Calculations on orthorhombic ordered AuI0.75Cl0.25 (space group Pmm2) with DD-r²SCANH with spin-orbit coupling yield a difference between the lowest direct and fundamental band gaps (E_dir − E_g) in DD-r2SCANH of 0.56 eV.
With DD-r²SCANH with spin-orbit coupling, we obtain for cubic TiTl2Cl6 (space group Fm-3m) a difference between the lowest direct and fundamental band gaps (E_dir − E_g) in DD-r2SCANH of 0.25 eV.
With DD-r²SCANH with spin-orbit coupling, we obtain for B1 rubidium chloride a difference between the lowest direct and fundamental band gaps (E_dir − E_g) in DD-r2SCANH of 0.00 eV.
Calculations on monoclinic ScSr2F7 (space group P2_1/c) with DD-r²SCANH with spin-orbit coupling yield a difference between the lowest direct and fundamental band gaps (E_dir − E_g) in DD-r2SCANH of 0.00 eV.
With DD-r²SCANH with spin-orbit coupling, we obtain for monoclinic Au2HgS2 (space group C2/m) a difference between the lowest direct and fundamental band gaps (E_dir − E_g) in DD-r2SCANH of 0.26 eV.
Calculations on trigonal sodium hexafluorozirconate (space group P-31m) with DD-r²SCANH with spin-orbit coupling yield a difference between the lowest direct and fundamental band gaps (E_dir − E_g) in DD-r2SCANH of 0.03 eV.
With DD-r²SCANH with spin-orbit coupling, we obtain for Tl2Ag2SiS4 (space group Fddd) a difference between the lowest direct and fundamental band gaps (E_dir − E_g) in DD-r2SCANH of 0.00 eV.
With DD-r²SCANH with spin-orbit coupling, we obtain for orthorhombic PbSiN2 (space group Pna2_1) a difference between the lowest direct and fundamental band gaps (E_dir − E_g) in DD-r2SCANH of 0.25 eV.